DFT results

| Formula | Symmetry | Theory | Remark | Incompressibility [GPa] |
|---|---|---|---|---|
| PbCdSn2SeS3 | Cm | PBEsol | - | 59 |
| CaHf3N4 | P63/mmc | PBEsol | - | 222 |
| SrMgHfZrSb4 | P-1 | PET-OMat-S (machine-learned potential) | - | 53 |
| Mg2MnI3Br3 | P1 | r2SCAN+rVV10 | - | 19 |
| Ru6NiCu2Al5 | P4mm | PBEsol | - | 218 |
| CaPt2Au4 | I4/mmm | PBEsol | - | 156 |
| MnFe2CoNi2 | P4/mmm | PBEsol | - | 182 |
| KAgRuCl6 | P312 | MACE-MPA-0 (machine-learned potential) | - | 12 |
| Fe4SeS5 | C2 | SevenNet-0 (machine-learned potential) | doubtful: it relaxed to a cell whose proportions differ from the given one's by over 8% | 91 |
| PtAgBi6 | R-3 | PBEsol | - | 61 |
| Ti2Co2Al | P4/mbm | MACE-MPA-0 (machine-learned potential) | - | 149 |
| Ca3Mg2In3 | Immm | PBEsol | - | 36 |